amorphous multicomponent oxide with In, Ga and Zn cations in a mole ratio of 4:1:1, In atom (bonded to 5 O and 1 H; to 5 O without the defect; 2.23 Å from the defect) at an O vacancy holding two H (charge 0; as two H on metals; the missing O was bonded to 4 In; nearest metals In at 2.2 Å, In at 2.2 Å, In at 2.2 Å, In at 2.3 Å and In at 3.7 Å) / r2SCAN (remark: not checked against measurements; a learned potential made the glass; includes a lasting rearrangement of the glass; with the core hole its sign may differ) / initial-state chemical shift of the In 1s binding energy from its mean in the defect-free film -0.28 eV / defect-induced initial-state shift in the In 1s binding energy of the same atom -0.14 eV
amorphous InGaZnO4, In atom (bonded to 6 O; 3.95 Å from the defect) at an O vacancy (charge +2; the missing O was bonded to 1 In, 1 Ga and 1 Zn; nearest metals In at 2.1 Å, Zn at 2.2 Å, Ga at 2.4 Å, Zn at 2.9 Å and Zn at 3.0 Å) / r2SCAN (remark: not checked against measurements; a learned potential made the glass; without the cell's charged background, about 0.2 eV higher per unit of positive charge; with the core hole its sign may differ) / initial-state chemical shift of the In 1s binding energy from its mean in the defect-free film 0.23 eV / defect-induced initial-state shift in the In 1s binding energy of the same atom -0.21 eV
amorphous In-Ga-Zn oxide (In:Ga:Zn = 3:1:1), In atom (bonded to 5 O; to 6 O without the defect; 3.64 Å from the defect) at an O vacancy holding one H (charge -1; as H on metal; the missing O was bonded to 3 In; nearest metals In at 1.8 Å, In at 2.0 Å, In at 2.5 Å, Zn at 2.6 Å and In at 3.6 Å) / r2SCAN (remark: not checked against measurements; a learned potential made the glass; metals trap two of the electrons, and in HSE06 such forms are almost never as stable as charge +1; without the cell's charged background, about 0.2 eV higher per unit of positive charge; with the core hole its sign may differ) / initial-state chemical shift of the In 1s binding energy from its mean in the defect-free film 0.21 eV / defect-induced initial-state shift in the In 1s binding energy of the same atom 0.04 eV
amorphous In2O3, In atom (neighbours O at 2.11, 2.13, 2.16 and 2.22 Å; H at 1.83 Å; nearest metal In at 3.19 Å; 1.83 Å from the defect) at interstitial H (charge -1; as H on metal; nearest metals In at 1.8 Å, In at 2.2 Å, In at 2.8 Å, In at 3.4 Å and In at 3.5 Å) / r2SCAN (remark: not checked against measurements; a learned potential made the glass; usually not the lowest form at this charge; without the cell's charged background, about 0.2 eV higher per unit of positive charge; with the core hole its sign may differ) / initial-state chemical shift of the In 1s binding energy from its mean in the defect-free film 0.10 eV / defect-induced initial-state shift in the In 1s binding energy of the same atom -0.06 eV